{"formula": "bare (0001) surface of α-Al₂O₃", "case": "surface O atom (bonded to 3 Al, and to Si of the adsorbate; 0.1 Å above the adsorbate-free surface's top heavy atom; one of 3 alike) beside reacted Si2Cl6 (split into Cl5Si2 (on Al and O) and Cl (on Al)), at a coverage of 0.73/nm²", "xc": "r2SCAN+rVV10", "remark": "other products may be lower", "shortest bond length O-Al [Å]": 1.85, "longest bond length O-Al [Å]": 2.25, "bond length O-Si (to the adsorbate) [Å]": 1.75}